First-principles data

- hexagonal lanthanum oxide (P3̄m1, #164), N_O-Hᵢ complex, charge -1, spin 1/2, on the O site with 6 La at a mean 2.73 Å, about C3v symmetry, nucleus: La with 6 O at 2.36 to 2.78 Å, 1 H at 2.38 Å and 1 N at 2.83 Å, 2.38 Å from the atom with the most spin, mean of 3 alike: r2SCAN on HSE06 geometries (remark: hardly checked against measurements for such a metal; this charge is never the stable one; the orbital term is left out, and may be large; the isotropic part lacks core polarization) isotropic hyperfine constant a_iso of ¹³⁹La -10.1 MHz, anisotropic HF constant b of ¹³⁹La (defined by A∥ = a + 2b) 4.90 MHz